Simulation summary

compound	space group	case	theory	remark	result
process AcOH(g) + e⁻ → CH2C(O)OH(g) + H⁺(g) + 2e⁻	-	parent molecule: acetic acid	ωB97M-V//ωB97X-D3(BJ)	-	minimum energy thermochemically required for the reaction at 0 K 17.64 eV
amorphous-phase InGaZnO4	-	O atom (bonded to 2 In and 1 Ga; to 2 In, 1 Ga and 1 Zn without the defect; 2.59 Å from the defect) at an O vacancy (charge 0; the missing O was bonded to 2 In, 1 Ga and 1 Zn; nearest metals In at 2.1 Å, Zn at 2.2 Å, In at 2.3 Å, Ga at 2.4 Å and Zn at 3.3 Å)	LAK on r2SCAN geometries	such values missed their lab check; a learned potential made the glass; the sign means little, as η is near 1	¹⁷O quadrupole coupling constant (C_Q) 2.91 MHz
Al3V (vanadium trialuminide)	I4/mmm	randomly distributed V vacancies, D0_22 phase, defects on 25% of V sites, or 6.2 per 100 total sites, no lattice vibrations, isotropic average	r2SCAN + Kubo-Greenwood on PBEsol geometries	not checked against measurements; unreliable and perhaps mostly an artifact, as the method gives even the perfect crystal a sizable resistivity; the host has few or slow carriers, so it may be off severalfold	ρ_res 331 μΩ·cm; residual electrical resistivity normalized by defect concentration 53 μΩ cm per % of sites
HfO2/Si(001) stack	-	interface 2, the lower (001) face of Si against HfO2	HSE06	one small model of the interface; this method missed its lab check	hole barrier from Si into amorphous HfO2 (VBM of Si minus VBM of amorphous HfO2) 2.87 eV; CBO, CBM of a-HfO2 minus CBM of Si 1.56 eV
amorphous In-Ga-Zn oxide (In:Ga:Zn = 3:1:1)	-	O atom (bonded to 2 In, 1 Ga and 1 Zn; 3.28 Å from the defect) at interstitial H (charge +1; as a hydroxyl; nearest metals In at 2.6 Å, In at 2.7 Å, In at 2.8 Å, Ga at 2.8 Å and In at 3.0 Å)	HSE06 on r2SCAN geometries	such values missed their lab check; a learned potential made the glass	¹⁷O quadrupole coupling constant (C_Q) 2.14 MHz
Rh (metallic rhodium)	Fm-3m	W(Rh) defect	r2SCAN	-	W Bader charge 1.19 e; magnetic moment on the W atom 0.0 μB; Ω_rel 1.9 Å^3; minimum W-Rh distance 2.67 Å
the gas-phase reaction Ru(EtCp)2 → Ru(EtCp) + EtCp	-	-	PBE0-D3(BJ)	-	smallest Ru-C interatomic distance to the leaving ligand in the reactant 2.169 Å; longest Ru–C distance to the leaving group in the reactant 2.181 Å; overall Wiberg-Mayer bond order between the leaving ligand and the rest of the complex 1.71; net Bader charge on the leaving group in the reactant -0.30 e; vertical electronic dissociation energy (unrelaxed fragments) 623 kJ/mol
Co (cobalt)	P6_3/mmc	Sn replacing Co at the 1/3⟨11-20⟩(0001) edge dislocation, Burgers vector b = 1/3⟨11-20⟩, dislocation line ∥ ⟨1-100⟩, glide plane (0001), defect spacing along the line 8.7 Å	RPBE	-	shortest bond length of Sn at the dislocation core 2.56 Å; Löwdin atomic charge of Sn at the dislocation core -0.72 e; m_Hirshfeld(Sn) at the dislocation core 0.10 μB; separation between the most favourable binding site and the centre of the dislocation core 3.1 Å; percentage excess in Voronoi volume at its preferred site in the pristine core 6.3 %
Cu/H/Cu sandwich with fcc (111) leads and an H coverage of 3 atoms/nm²	-	sequence from the lowest layer up, close-packed rows parallel, top and bottom leads aligned	r2SCAN	an idealized interface	Bader charge transfer per unit area, H (positive when the H donates electrons) -0.8 e/nm²
Cl interstitial in amorphous In-Ga-O (In:Ga = 1:2)	-	where at net charge -1 it sits as a chloride ion forming 2.53 Å, 2.53 Å and 2.71 Å Cl–In bonds, electron chemical potential at the CBM, referred to (1/2)Cl2	DD-PBE0	a learned potential made the glass; not checked against measurements; one site in one model; includes a lasting rearrangement of the glass	formation energy in charge state -1 -0.92 eV
a single Pd adatom on one layer of pseudomorphic Pd on Mo(110)	-	-	PBEsol	the same calculation in r2SCAN+rVV10 missed its lab check on metal adatoms; the added element's arrangement is assumed	Eb of the adatom relative to the free atom (negative = bound) -3.362 eV
α-silicon nitride	P31c	Ta(i) defect	r2SCAN	-	dNN(Ta–N) at q = -3 2.09 Å